Calculated properties

Calculations on hexagonal NbNi6Al (space group P-6m2, no. 187) with DFT-r2SCAN yield a Ni–Ni nearest-neighbor distance of 2.44 Å, a first-neighbor distance r(Nb–Ni) of 2.54 Å and a first-neighbor distance r(Ni–Al) of 2.54 Å.
Calculations on monoclinic LiTlCdTe2 (space group C2/m, no. 12) with r²SCAN+rVV10 yield a first-neighbor distance r(Li–Te) of 2.75 Å, a first-neighbor distance r(Cd–Te) of 2.83 Å and a first-neighbor distance r(Tl–Te) of 3.46 Å.
With DFT-r2SCAN, we obtain for monoclinic TiMn3 (space group Cm, no. 8) a Mn–Mn nearest-neighbor distance of 2.37 Å and a first-neighbor distance r(Ti–Mn) of 2.75 Å.
With DFT-r2SCAN, we obtain for monoclinic AuAs2 (space group C2/c, no. 15) an As–As nearest-neighbor distance of 2.46 Å and a first-neighbor distance r(Au–As) of 2.57 Å.
Calculations on cubic Fr2NaGdCl6 (space group Fm-3m, no. 225) with r²SCAN+rVV10 yield a first-neighbor distance r(Gd–Cl) of 2.65 Å, a first-neighbor distance r(Na–Cl) of 2.72 Å and a first-neighbor distance r(Fr–Cl) of 3.80 Å.
Calculations on BaCaCuTe3 (space group Cmcm) with r²SCAN+rVV10 yield a first-neighbor distance r(Cu–Te) of 2.62 Å, a first-neighbor distance r(Ca–Te) of 3.06 Å and a first-neighbor distance r(Ba–Te) of 3.47 Å.
With DFT-r2SCAN, we obtain for triclinic Sc2Te2S2O13 (space group P-1, no. 2) a first-neighbor distance r(S–O) of 1.46 Å, a first-neighbor distance r(Te–O) of 1.82 Å and a first-neighbor distance r(Sc–O) of 1.94 Å.
Calculations on rhombohedral Na3Cr4F12 (space group R-3, no. 148) with r²SCAN+U yield a first-neighbor distance r(Cr–F) of 1.93 Å and a first-neighbor distance r(Na–F) of 2.23 Å.
Calculations on LaPtAl4 (space group Cmcm) with DFT-r2SCAN yield a first-neighbor distance r(Pt–Al) of 2.42 Å, an Al–Al nearest-neighbor distance of 2.67 Å and a first-neighbor distance r(La–Al) of 3.03 Å.
Calculations on monoclinic Rb3Ho2YSe6 (space group C2/m, no. 12) with r²SCAN+rVV10 yield a first-neighbor distance r(Ho–Se) of 2.86 Å, a first-neighbor distance r(Y–Se) of 2.88 Å and a first-neighbor distance r(Rb–Se) of 3.39 Å.
Calculations on orthorhombic Ti3CSe (space group Cmcm, no. 63) with DFT-r2SCAN yield a first-neighbor distance r(Ti–C) of 2.09 Å and a first-neighbor distance r(Ti–Se) of 2.56 Å.
Calculations on orthorhombic As3P (space group Pmm2, no. 25) with DFT-r2SCAN yield a first-neighbor distance r(As–P) of 2.38 Å and an As–As nearest-neighbor distance of 2.45 Å.
With DFT-r2SCAN, we obtain for orthorhombic Nb2FeB2 (space group Immm, no. 71) a B–B nearest-neighbor distance of 1.82 Å, a first-neighbor distance r(Fe–B) of 2.20 Å and a first-neighbor distance r(Nb–B) of 2.41 Å.
With DFT-r2SCAN, we obtain for cubic MgIrCuGa (space group F-43m, no. 216) a first-neighbor distance r(Ir–Ga) of 2.63 Å, a first-neighbor distance r(Mg–Cu) of 2.63 Å and a first-neighbor distance r(Mg–Ir) of 2.63 Å.
With DFT-r2SCAN, we obtain for Ag3CrO6 (space group Cmc21) a first-neighbor distance r(Cr–O) of 1.64 Å and a first-neighbor distance r(Ag–O) of 2.01 Å.
Calculations on monoclinic NaZnSbS3 (space group P21/m, no. 11) with r²SCAN+rVV10 yield a first-neighbor distance r(Zn–S) of 2.31 Å, a first-neighbor distance r(Sb–S) of 2.43 Å and a first-neighbor distance r(Na–S) of 2.80 Å.